Relaxed structures from a DFT study of Ga on Al's site at the perfect basal screw dislocation in AlN (P63mc)

They can include metastable forms and reference structures, such as a clean host or a free molecule. Learned potentials proposed many of the starting structures, and made any amorphous part.

The defect in the perfect supercell (Al287GaN288, charge -2), relaxed in r2SCAN:
576
Lattice="16.144 -14.9349 0 16.144 14.9349 0 0 0 12.4276" pbc="T T T"
N 17.938 -12.989 0
Al 14.351 -12.462 0
N 14.35 -10.561 0
N 19.737 -10.552 0
Al 12.556 -9.973 0
Al 17.938 -9.975 0
N 12.556 -8.073 0
N 17.938 -8.073 0
N 23.319 -8.073 0
Al 8.969 -7.485 0
Al 14.349 -7.482 0
Al 19.732 -7.484 0
N 8.969 -5.585 0
N 14.35 -5.583 0
N 19.732 -5.584 0
N 25.113 -5.585 0
Al 7.175 -4.997 0
Al 12.556 -4.995 0
Al 17.938 -4.995 0
Al 23.32 -4.995 0
N 7.176 -3.097 0
N 12.556 -3.095 0
N 17.938 -3.095 0
N 23.319 -3.095 0
N 28.699 -3.096 0
Al 3.593 -2.518 0
Al 8.969 -2.507 0
Al 14.35 -2.506 0
Al 19.732 -2.506 0
Al 25.113 -2.506 0
N 3.635 -0.626 0
N 8.971 -0.607 0
N 14.351 -0.606 0
N 19.731 -0.606 0
N 25.112 -0.606 0
N 30.494 -0.608 0
Ga 1.794 -0.009 0
Al 7.177 -0.018 0
Al 12.557 -0.017 0
Al 17.938 -0.018 0
Al 23.319 -0.017 0
Al 28.7 -0.018 0
N 7.176 1.883 0
N 12.557 1.882 0
N 17.938 1.882 0
N 23.319 1.882 0
N 28.701 1.883 0
Al 3.596 2.486 0
Al 8.969 2.472 0
Al 14.35 2.471 0
Al 19.731 2.471 0
Al 25.113 2.472 0
N 8.969 4.372 0
N 14.35 4.371 0
N 19.732 4.371 0
N 25.113 4.371 0
Al 7.176 4.962 0
Al 12.556 4.96 0
Al 17.938 4.96 0
Al 23.319 4.96 0
N 12.556 6.859 0
N 17.938 6.859 0
N 23.32 6.859 0
Al 14.35 7.447 0
Al 19.732 7.448 0
Al 8.969 7.45 0
N 14.349 9.345 0
N 19.732 9.348 0
Al 12.556 9.938 0
Al 17.938 9.937 0
N 17.938 11.838 0
Al 14.35 12.426 0
N 15.247 -13.051 1.554
Al 17.036 -12.449 1.56
N 11.659 -10.563 1.554
N 17.038 -10.552 1.558
Al 15.245 -9.969 1.554
Al 20.631 -9.969 1.555
N 9.866 -8.074 1.554
N 15.246 -8.07 1.554
N 20.629 -8.07 1.555
Al 11.659 -7.484 1.554
Al 17.041 -7.484 1.554
Al 22.423 -7.483 1.554
N 6.28 -5.588 1.554
N 11.66 -5.584 1.554
N 17.041 -5.584 1.554
N 22.423 -5.584 1.554
Al 9.866 -4.996 1.554
Al 15.247 -4.995 1.554
Al 20.629 -4.995 1.554
Al 26.01 -4.996 1.554
N 4.487 -3.103 1.556
N 9.866 -3.096 1.554
N 15.247 -3.095 1.554
N 20.628 -3.095 1.553
N 26.009 -3.096 1.554
Al 6.279 -2.508 1.554
Al 11.659 -2.506 1.554
Al 17.041 -2.506 1.554
Al 22.422 -2.506 1.554
Al 27.803 -2.507 1.554
N 0.873 -0.626 1.593
N 6.285 -0.608 1.557
N 11.66 -0.606 1.554
N 17.041 -0.606 1.554
N 22.422 -0.606 1.554
N 27.802 -0.607 1.554
Al 4.493 -0.017 1.558
Al 9.867 -0.018 1.554
Al 15.247 -0.018 1.554
Al 20.628 -0.017 1.554
Al 26.009 -0.017 1.554
Al 31.383 -0.017 1.558
N 4.485 1.883 1.553
N 9.866 1.883 1.554
N 15.247 1.882 1.554
N 20.628 1.882 1.554
N 26.009 1.882 1.553
Al 6.28 2.472 1.554
Al 11.66 2.471 1.554
Al 17.041 2.471 1.554
Al 22.422 2.471 1.554
Al 27.803 2.472 1.553
N 6.279 4.373 1.554
N 11.659 4.371 1.554
N 17.041 4.37 1.554
N 22.422 4.371 1.554
Al 9.866 4.961 1.554
Al 15.247 4.96 1.554
Al 20.629 4.96 1.554
Al 26.009 4.961 1.554
N 9.866 6.861 1.554
N 15.247 6.859 1.554
N 20.629 6.859 1.553
Al 11.659 7.449 1.554
Al 17.041 7.448 1.554
Al 22.423 7.448 1.554
N 11.659 9.349 1.554
N 17.041 9.348 1.554
Al 15.245 9.934 1.554
Al 20.629 9.934 1.555
N 15.243 11.832 1.554
Al 17.038 12.417 1.558
N 17.937 -13.051 3.107
Al 14.349 -12.463 3.108
N 14.349 -10.562 3.108
N 19.731 -10.561 3.107
Al 12.555 -9.973 3.107
Al 17.938 -9.969 3.109
N 12.556 -8.073 3.107
N 17.938 -8.07 3.108
N 23.319 -8.073 3.107
Al 8.969 -7.485 3.107
Al 14.349 -7.483 3.108
Al 19.732 -7.482 3.108
N 8.969 -5.585 3.107
N 14.35 -5.583 3.108
N 19.732 -5.583 3.108
N 25.113 -5.585 3.107
Al 7.175 -4.997 3.107
Al 12.556 -4.995 3.107
Al 17.938 -4.995 3.107
Al 23.319 -4.995 3.107
N 7.176 -3.097 3.107
N 12.557 -3.095 3.107
N 17.938 -3.095 3.107
N 23.319 -3.095 3.107
N 28.699 -3.097 3.107
Al 3.588 -2.509 3.107
Al 8.97 -2.507 3.107
Al 14.35 -2.506 3.107
Al 19.732 -2.506 3.107
Al 25.113 -2.506 3.107
N 3.588 -0.608 3.107
N 8.972 -0.607 3.108
N 14.351 -0.606 3.107
N 19.731 -0.606 3.107
N 25.112 -0.606 3.107
N 30.488 -0.608 3.111
Al 1.794 -0.017 3.115
Al 7.179 -0.017 3.109
Al 12.557 -0.017 3.107
Al 17.938 -0.017 3.107
Al 23.319 -0.017 3.107
Al 28.697 -0.017 3.109
N 7.176 1.883 3.108
N 12.557 1.882 3.107
N 17.938 1.882 3.107
N 23.319 1.882 3.107
N 28.699 1.883 3.107
Al 3.587 2.473 3.106
Al 8.97 2.472 3.107
Al 14.35 2.471 3.107
Al 19.731 2.471 3.107
Al 25.113 2.472 3.107
N 8.97 4.372 3.108
N 14.35 4.371 3.107
N 19.732 4.371 3.107
N 25.113 4.372 3.107
Al 7.176 4.962 3.108
Al 12.556 4.96 3.107
Al 17.938 4.96 3.107
Al 23.319 4.96 3.107
N 12.556 6.86 3.107
N 17.938 6.859 3.107
N 23.319 6.86 3.107
Al 14.35 7.448 3.108
Al 19.732 7.447 3.108
Al 8.969 7.45 3.107
N 14.349 9.347 3.108
N 19.732 9.345 3.108
Al 12.556 9.938 3.107
Al 17.939 9.934 3.109
N 17.939 11.832 3.11
Al 14.349 12.427 3.107
N 15.247 -13.052 4.66
Al 17.04 -12.462 4.661
N 11.659 -10.563 4.661
N 17.041 -10.562 4.661
Al 15.247 -9.973 4.661
Al 20.629 -9.973 4.661
N 9.866 -8.074 4.66
N 15.247 -8.073 4.66
N 20.629 -8.073 4.661
Al 11.659 -7.484 4.661
Al 17.04 -7.483 4.661
Al 22.422 -7.484 4.661
N 6.279 -5.586 4.661
N 11.66 -5.585 4.661
N 17.041 -5.583 4.661
N 22.422 -5.584 4.661
Al 9.866 -4.996 4.661
Al 15.247 -4.995 4.661
Al 20.629 -4.995 4.661
Al 26.01 -4.996 4.661
N 4.485 -3.097 4.661
N 9.867 -3.096 4.661
N 15.247 -3.095 4.66
N 20.628 -3.095 4.66
N 26.009 -3.096 4.661
Al 6.279 -2.507 4.66
Al 11.66 -2.506 4.661
Al 17.041 -2.506 4.66
Al 22.422 -2.506 4.661
Al 27.803 -2.507 4.661
N 0.896 -0.608 4.665
N 6.279 -0.607 4.661
N 11.661 -0.606 4.661
N 17.041 -0.606 4.661
N 22.422 -0.606 4.661
N 27.801 -0.607 4.662
Al 4.485 -0.018 4.661
Al 9.867 -0.017 4.661
Al 15.247 -0.018 4.66
Al 20.628 -0.017 4.66
Al 26.008 -0.017 4.661
Al 31.39 -0.019 4.661
N 4.484 1.883 4.66
N 9.866 1.883 4.661
N 15.247 1.882 4.66
N 20.628 1.882 4.66
N 26.009 1.883 4.66
Al 6.278 2.472 4.66
Al 11.66 2.472 4.661
Al 17.041 2.471 4.66
Al 22.422 2.471 4.66
Al 27.803 2.472 4.661
N 6.278 4.372 4.661
N 11.66 4.371 4.661
N 17.041 4.37 4.661
N 22.422 4.371 4.661
Al 9.866 4.961 4.661
Al 15.247 4.96 4.661
Al 20.628 4.96 4.661
Al 26.009 4.961 4.661
N 9.866 6.861 4.661
N 15.247 6.859 4.661
N 20.629 6.859 4.661
Al 11.66 7.45 4.661
Al 17.041 7.448 4.661
Al 22.422 7.449 4.66
N 11.659 9.349 4.661
N 17.04 9.347 4.661
Al 15.247 9.938 4.661
Al 20.628 9.938 4.661
N 15.247 11.838 4.66
Al 17.041 12.427 4.66
N 17.938 -13.052 6.214
Al 14.35 -12.463 6.214
N 14.35 -10.563 6.214
N 19.732 -10.562 6.214
Al 12.556 -9.974 6.214
Al 17.938 -9.973 6.214
N 12.556 -8.074 6.214
N 17.938 -8.073 6.214
N 23.319 -8.074 6.214
Al 8.969 -7.485 6.214
Al 14.35 -7.484 6.214
Al 19.732 -7.484 6.214
N 8.969 -5.585 6.214
N 14.35 -5.584 6.214
N 19.732 -5.584 6.214
N 25.113 -5.585 6.214
Al 7.175 -4.996 6.214
Al 12.556 -4.995 6.214
Al 17.938 -4.994 6.214
Al 23.319 -4.995 6.214
N 7.176 -3.096 6.214
N 12.557 -3.095 6.214
N 17.938 -3.095 6.214
N 23.319 -3.095 6.214
N 28.7 -3.096 6.214
Al 3.588 -2.508 6.214
Al 8.969 -2.507 6.214
Al 14.35 -2.506 6.214
Al 19.732 -2.506 6.214
Al 25.112 -2.506 6.214
N 3.588 -0.607 6.214
N 8.97 -0.606 6.214
N 14.351 -0.606 6.214
N 19.731 -0.606 6.214
N 25.111 -0.607 6.214
N 30.492 -0.607 6.214
Al 1.794 -0.018 6.214
Al 7.176 -0.017 6.214
Al 12.557 -0.017 6.214
Al 17.938 -0.018 6.214
Al 23.318 -0.017 6.214
Al 28.699 -0.018 6.214
N 7.175 1.883 6.214
N 12.557 1.882 6.214
N 17.938 1.882 6.214
N 23.318 1.882 6.214
N 28.7 1.883 6.214
Al 3.588 2.472 6.214
Al 8.969 2.472 6.214
Al 14.35 2.471 6.214
Al 19.731 2.471 6.214
Al 25.112 2.472 6.214
N 8.969 4.372 6.214
N 14.35 4.371 6.214
N 19.732 4.37 6.214
N 25.112 4.372 6.214
Al 7.175 4.961 6.214
Al 12.557 4.96 6.214
Al 17.938 4.959 6.214
Al 23.319 4.961 6.214
N 12.556 6.86 6.214
N 17.938 6.859 6.214
N 23.319 6.86 6.214
Al 14.35 7.449 6.214
Al 19.732 7.448 6.214
Al 8.969 7.45 6.214
N 14.35 9.349 6.214
N 19.732 9.348 6.214
Al 12.556 9.939 6.214
Al 17.938 9.937 6.214
N 17.938 11.837 6.214
Al 14.35 12.428 6.214
N 15.247 -13.052 7.767
Al 17.04 -12.462 7.766
N 11.659 -10.563 7.767
N 17.041 -10.562 7.767
Al 15.247 -9.973 7.767
Al 20.629 -9.973 7.767
N 9.866 -8.074 7.767
N 15.247 -8.073 7.767
N 20.629 -8.073 7.767
Al 11.659 -7.484 7.767
Al 17.04 -7.483 7.767
Al 22.422 -7.484 7.767
N 6.279 -5.586 7.767
N 11.66 -5.585 7.768
N 17.041 -5.583 7.767
N 22.422 -5.584 7.768
Al 9.866 -4.996 7.767
Al 15.247 -4.995 7.767
Al 20.629 -4.995 7.767
Al 26.01 -4.996 7.768
N 4.485 -3.097 7.767
N 9.867 -3.096 7.767
N 15.247 -3.095 7.767
N 20.628 -3.095 7.767
N 26.009 -3.096 7.767
Al 6.279 -2.507 7.767
Al 11.66 -2.506 7.767
Al 17.041 -2.506 7.768
Al 22.422 -2.506 7.767
Al 27.803 -2.507 7.767
N 0.896 -0.608 7.763
N 6.279 -0.607 7.767
N 11.661 -0.606 7.767
N 17.041 -0.606 7.768
N 22.422 -0.606 7.768
N 27.801 -0.607 7.766
Al 4.485 -0.018 7.767
Al 9.867 -0.017 7.767
Al 15.247 -0.018 7.768
Al 20.628 -0.017 7.768
Al 26.008 -0.017 7.767
Al 31.39 -0.019 7.767
N 4.484 1.883 7.768
N 9.866 1.883 7.767
N 15.247 1.882 7.767
N 20.628 1.882 7.767
N 26.009 1.883 7.767
Al 6.278 2.472 7.767
Al 11.66 2.472 7.767
Al 17.041 2.471 7.767
Al 22.422 2.471 7.768
Al 27.803 2.472 7.767
N 6.278 4.372 7.768
N 11.66 4.371 7.768
N 17.041 4.37 7.768
N 22.422 4.371 7.768
Al 9.866 4.961 7.767
Al 15.247 4.96 7.767
Al 20.628 4.959 7.767
Al 26.009 4.961 7.767
N 9.866 6.861 7.767
N 15.247 6.859 7.767
N 20.629 6.859 7.767
Al 11.66 7.45 7.767
Al 17.041 7.448 7.767
Al 22.422 7.449 7.767
N 11.659 9.349 7.767
N 17.04 9.347 7.767
Al 15.247 9.938 7.767
Al 20.628 9.938 7.767
N 15.247 11.838 7.767
Al 17.041 12.427 7.767
N 17.937 -13.051 9.321
Al 14.349 -12.463 9.32
N 14.349 -10.562 9.321
N 19.731 -10.561 9.321
Al 12.555 -9.973 9.321
Al 17.938 -9.969 9.319
N 12.556 -8.073 9.321
N 17.938 -8.07 9.32
N 23.319 -8.073 9.321
Al 8.969 -7.485 9.321
Al 14.349 -7.483 9.32
Al 19.732 -7.482 9.32
N 8.969 -5.585 9.321
N 14.35 -5.583 9.321
N 19.732 -5.583 9.321
N 25.113 -5.585 9.321
Al 7.175 -4.997 9.321
Al 12.556 -4.995 9.321
Al 17.938 -4.995 9.321
Al 23.319 -4.995 9.321
N 7.176 -3.097 9.32
N 12.557 -3.095 9.321
N 17.938 -3.095 9.321
N 23.319 -3.095 9.321
N 28.699 -3.097 9.32
Al 3.588 -2.509 9.321
Al 8.97 -2.507 9.32
Al 14.35 -2.506 9.321
Al 19.732 -2.506 9.321
Al 25.113 -2.506 9.321
N 3.588 -0.608 9.321
N 8.972 -0.607 9.32
N 14.351 -0.606 9.321
N 19.731 -0.606 9.321
N 25.112 -0.606 9.321
N 30.488 -0.608 9.318
Al 1.794 -0.017 9.312
Al 7.179 -0.017 9.319
Al 12.557 -0.017 9.321
Al 17.938 -0.018 9.321
Al 23.319 -0.017 9.321
Al 28.697 -0.017 9.319
N 7.176 1.883 9.32
N 12.557 1.882 9.321
N 17.938 1.882 9.321
N 23.319 1.882 9.321
N 28.699 1.883 9.32
Al 3.587 2.473 9.322
Al 8.97 2.472 9.321
Al 14.35 2.471 9.321
Al 19.731 2.471 9.321
Al 25.113 2.472 9.321
N 8.97 4.372 9.321
N 14.35 4.371 9.321
N 19.732 4.371 9.321
N 25.113 4.371 9.321
Al 7.176 4.962 9.32
Al 12.556 4.96 9.321
Al 17.938 4.959 9.321
Al 23.319 4.96 9.321
N 12.556 6.86 9.321
N 17.938 6.859 9.321
N 23.319 6.86 9.32
Al 14.35 7.448 9.32
Al 19.732 7.447 9.32
Al 8.969 7.45 9.321
N 14.349 9.347 9.32
N 19.732 9.345 9.32
Al 12.556 9.938 9.321
Al 17.939 9.934 9.319
N 17.939 11.832 9.318
Al 14.349 12.427 9.321
N 0.873 -0.626 10.834
N 15.247 -13.051 10.873
Al 17.036 -12.449 10.867
N 11.659 -10.563 10.874
N 17.038 -10.552 10.87
Al 15.245 -9.969 10.873
Al 20.631 -9.969 10.873
N 9.866 -8.074 10.874
N 15.246 -8.07 10.874
N 20.629 -8.07 10.873
Al 11.659 -7.484 10.874
Al 17.041 -7.484 10.874
Al 22.423 -7.483 10.874
N 6.28 -5.588 10.874
N 11.66 -5.584 10.874
N 17.041 -5.584 10.874
N 22.423 -5.583 10.875
Al 9.866 -4.996 10.874
Al 15.247 -4.995 10.874
Al 20.629 -4.995 10.874
Al 26.01 -4.996 10.874
N 4.487 -3.103 10.871
N 9.866 -3.096 10.874
N 15.247 -3.095 10.874
N 20.628 -3.095 10.874
N 26.009 -3.096 10.874
Al 6.279 -2.508 10.873
Al 11.659 -2.506 10.874
Al 17.041 -2.506 10.874
Al 22.422 -2.506 10.874
Al 27.803 -2.507 10.874
N 6.285 -0.608 10.871
N 11.66 -0.606 10.874
N 17.041 -0.606 10.874
N 22.422 -0.606 10.874
N 27.802 -0.607 10.874
Al 4.493 -0.017 10.869
Al 9.867 -0.018 10.874
Al 15.247 -0.018 10.874
Al 20.628 -0.017 10.874
Al 26.009 -0.017 10.874
Al 31.382 -0.017 10.87
N 4.485 1.883 10.874
N 9.866 1.883 10.874
N 15.247 1.882 10.874
N 20.628 1.882 10.874
N 26.009 1.882 10.874
Al 6.28 2.472 10.874
Al 11.66 2.471 10.874
Al 17.041 2.471 10.874
Al 22.422 2.471 10.874
Al 27.803 2.472 10.874
N 6.279 4.373 10.874
N 11.66 4.371 10.874
N 17.041 4.37 10.874
N 22.422 4.371 10.874
Al 9.866 4.961 10.874
Al 15.247 4.96 10.874
Al 20.629 4.96 10.874
Al 26.009 4.961 10.874
N 9.866 6.861 10.874
N 15.247 6.859 10.874
N 20.629 6.859 10.874
Al 11.659 7.449 10.874
Al 17.041 7.448 10.874
Al 22.423 7.448 10.874
N 11.659 9.349 10.874
N 17.041 9.348 10.874
Al 15.245 9.935 10.874
Al 20.629 9.934 10.873
N 15.243 11.832 10.874
Al 17.038 12.417 10.87
